Simulation summary

[HSE06+BSE] monoclinic GeCl3F3Si (C2/m), at 4 gigapascals: exciton binding energy (lowest direct state) = 1.146 eV, E_X (lowest bright state) = 5.205 eV, index of refraction at 589 nm (excitons included) = 1.782
[r²SCAN] Co3Ni5Sn4 (P3m1): enthalpy of formation = 0.01 eV/atom
[GAM] tetragonal CrFe2ZnN (P4/mmm) (remark: doubtful): G_VRH = 66.18 GPa, E_Hill = 164.4 GPa, elastic constant C11 = 222.2 GPa, elastic constant C12 = 82.22 GPa, elastic constant C13 = 48.60 GPa, elastic constant C33 = 168.7 GPa
[PBEsol+DMFT] tetragonal Zr2W3TiC6 (P4mm), (100) in-plane biaxial strain of +2%: maximum long-time d-shell magnetic moment in the paramagnetic phase = 0.077 Bohr magnetons, largest instantaneous d-electron local moment = 1.517 Bohr magnetons, quasiparticle mass enhancement factor m*/m_b = 1.015
[r²SCAN] monoclinic Li2HgSnS2Te2 (C2): enthalpy of formation = -0.71 eV/atom
[HSE] cubic ScInBr6 (Fm-3m): conduction-band effective mass = 0.25 m₀
[LDA] CH3Br (Cmc21) (remark: doubtful): directional harmonic mean hole mass ⟨1/m_h*⟩⁻¹ = 1.596 m₀
[r²SCAN] Ga7P2Bi2Sb3 (R3m), at 4 GPa: ΔV/V = -6.063 %
[HISS+SOC] 2H-TaS2: calculated energy band gap = 0.00 eV
[Stillinger-Weber (force field)] monoclinic CdZn4Se3Te2 (Cm), (001) in-plane biaxial strain of +1.6%: E(ε) − E(0) = 4.318 meV atom⁻¹, mean in-plane stress σ_∥ (positive = tensile) = 1.603 GPa
[LDA] tetragonal Pt2Pd3 (I4/mmm): mean density of states in a window of roughly ±0.2 eV centred on E_F = 1.943 states/eV per atom
[r²SCAN] tetragonal TiTa4W5 (P4/mmm): reflectivity R(λ = 589 nm) = 47.93 %, real refractive index (193 nm) = 1.515
[rVV10] RePtS3Se (P3m1), on the lattice of TaPtS3Se: elastic constant C13 = 15.24 GPa, elastic constant C33 = 22.56 GPa, elastic constant C44 = 10.86 GPa, maximum site-projected spin moment = 0.673 Bohr magnetons, isotropic Poisson ratio (VRH) = 0.316
[mTASK] ScGeBiTe4, 2D sheet, in-plane ε_xx = ε_yy = +0.5%: directional harmonic mean hole mass ⟨1/m_h*⟩⁻¹ = 0.465 m₀
[PET-MAD-S 1.6 (machine-learned potential)] Cd3Zn5S6Se2 (P3m1): enthalpy of formation = -0.88 eV/atom
[LDA] cubic Cu4I3Cl (P-43m), (001) in-plane biaxial strain of -0.5%: calculated energy band gap = 0.77 eV
[r²SCAN] Hf2Rh3 (I4/mmm): enthalpy of formation = -0.87 eV/atom
[PBE0] scheelite NdNbO4: calculated energy band gap = 6.13 eV
[MS0] orthorhombic Ag5Al6 (Immm), at 3 gigapascals: calculated energy band gap = 0.00 eV
[HSE06+D3] monoclinic C8H10 (P21/c), at 3 gigapascals: conduction-band effective mass = 1.61 m₀
[r²SCAN] trigonal Ga2SiGeO6 (P31m): cell volume per atom = 12.0 Å³/atom
[HSEsol] BiSbTe3, 2D sheet, +4% uniaxial strain along the shortest lattice vector, other dimensions fixed: CBM depth below vacuum = 4.69 eV
[r²SCAN] cubic KYHfTiO6 (F-43m), at 2 gigapascals: conduction-band effective mass = 0.54 m₀
[LDA] kesterite Ag2ZnSiS4: calculated minimum direct energy gap = 1.547 eV; vs experiment: Ag2ZnSiS4 (monoclinic, Pc): band gap = 3.28 eV (direct)